transition-state theory on r2SCAN+rVV10 predicts that the reaction Mo(CO)6 → Mo(CO)5* + CO* at a full inhibitor layer of acetylacetone (enol) (bound by Hacac → C5H7O2* + ½ H2; 3.4 per nm²) on bare TiN(100) (1.78 nm² cell, gas at 10 Pa) (remark: not checked against measurements; its electronic state is in doubt; the product can fall back, so it assumes a further step that takes 1 s; with estimated vibrations) has a log10 of net reaction events per site per second at 150 °C, disregarding competing reactions of -28.2, a log10 of net reaction events per site per second at 250 °C, disregarding competing reactions of -25.8 and a log10 of net reaction events per site per second at 350 °C, disregarding competing reactions of -24.2. r2SCAN+rVV10 predicts that dicarbonyl(cyclopentadienyl)(ethyl)ruthenium adsorbed on a full inhibitor layer of acetic acid (bound by AcOH + OH* → C2H3O2* + H2O; 3.4 per nm²) on non-crystalline SiO$_{2}$ with 4.1 surface OH groups per square nanometer (lateral cell area: 1.45 nm²) (remark: not checked against measurements; one patch of a glass that a learned potential made; the slab has a lower form) has an adsorption energy for molecular (undissociated) adsorption, negative if favorable of -0.73 eV. transition-state theory on ωB97M-V//r2SCAN+rVV10 predicts that HfI4 adsorbed on a full inhibitor layer of (dimethylamino)trimethylsilane (bound by SiMe3(NMe2) + H* → SiC3H9* + C2H7N; 2.5 per nm²) on non-crystalline HfO$_{2}$ with 6.7 surface OH groups per square nanometer (lateral cell area: 1.19 nm²) (remark: not checked against measurements; one patch of a glass that a learned potential made; with estimated vibrations) has an Arrhenius parameter E$_{a}$ of molecular desorption at 250 °C of 1.50 eV, a decadic logarithm of the molecular desorption rate constant in s⁻¹ at 150 °C of 0.7, a decadic logarithm of the molecular desorption rate constant in s⁻¹ at 250 °C of 4.1 and a decadic logarithm of the molecular desorption rate constant in s⁻¹ at 350 °C of 6.4. transition-state theory on r2SCAN+rVV10 predicts that the reaction [C3H2N2]H* + MoCl5 → [C3H2N2]MoCl4* + HCl at a full inhibitor layer of imidazole (bound by imidazole → C3H3N2* + ½ H2; 6.1 per nm²) on bare W(110) (1.48 nm² cell, gas at 10 Pa) (remark: not checked against measurements; each molecule is taken to wait as the bound ion; from a constrained structure, not a true saddle; the adsorbed precursor is ionized, so this holds only at about one per cell; with estimated vibrations) has a log10 of net reaction events per site per second at 250 °C, disregarding competing reactions of -6.8, a log10 of net reaction events per site per second at 400 °C, disregarding competing reactions of -2.8 and a log10 of net reaction events per site per second at 550 °C, disregarding competing reactions of -0.2.